{"compound": "tetragonal CoPt4", "space_group": "I4/mmm, #139", "system": "neutral Pt vacancy (next to 12 Pt), 25-atom cell", "method": "GGA-PBEsol", "density of states within about 0.4 eV of the Fermi level [states/eV per atom]": 1.241, "spin polarisation near the Fermi level [%]": -18.49, "net spin moment of the cell [μB]": 13.89, "largest spin moment on one atom [μB]": 1.988}
{"compound": "orthorhombic WTiIr2O8", "space_group": "Cmm2, #35", "system": "neutral Ir vacancy (site 2 of 2), 24-atom cell", "method": "r²SCAN", "density of states within about 0.4 eV of the Fermi level [states/eV per atom]": 0.382}
{"compound": "monoclinic RhSb3Se3S5", "space_group": "Cm, #8", "method": "rMS-RPBEl", "density of states within about 0.4 eV of the Fermi level [states/eV per atom]": 0.382}
{"compound": "cubic Sr3InO", "space_group": "Pm-3m, #221", "system": "Sn substitutional on In, 1 in 7", "method": "HSE", "remark": "doubtful: the average over energy may be far from the value at the Fermi level itself, and can even change the other way", "density of states within about 0.4 eV of the Fermi level [states/eV per atom]": 0.506}
{"compound": "tetragonal Pt", "space_group": "I4/mmm, #139", "system": "substitutional Rh, 1 in 32", "method": "HSE", "density of states within about 0.4 eV of the Fermi level [states/eV per atom]": 0.873}
{"compound": "tetragonal Au6In", "space_group": "P4/mmm, #123", "method": "WC", "density of states within about 0.4 eV of the Fermi level [states/eV per atom]": 0.319}
{"compound": "orthorhombic Zr3AuC", "space_group": "Cmcm, #63", "method": "r²SCAN", "density of states within about 0.4 eV of the Fermi level [states/eV per atom]": 0.605}
{"compound": "monoclinic ordered Sc4SnSe1.5S1.5", "space_group": "C2/m, #12", "method": "GGA-PBEsol", "density of states within about 0.4 eV of the Fermi level [states/eV per atom]": 0.470, "shear modulus (Hill average) [GPa]": 46.79, "Young's modulus (Hill average) [GPa]": 119.2, "energy of mixing from Sc4SnSe3 and Sc4SnS3 in the Cmmm structure [meV/atom]": 14.43, "Poisson's ratio (Hill average)": 0.273, "longitudinal speed of sound in a polycrystal [km/s]": 5.554}